r²SCAN on r²SCAN+rVV10 geometries gives one CH4 molecule in amorphous SiO2 of ordinary density, built by bond switching (at one cell's bottleneck, in a ring of 7 Si and 7 O atoms, centred 2.29 Å from the nearest atom of the undisturbed glass, closest contact H to O 2.18 Å) (remark: not checked against measurements; the glass is a bond-switching model) a barrier to permeation (highest point of the easiest path through the glass, relative to the free gas) of 1.55 eV and a barrier to diffusion (highest point of the easiest path through the glass, relative to the lowest site) of 1.65 eV.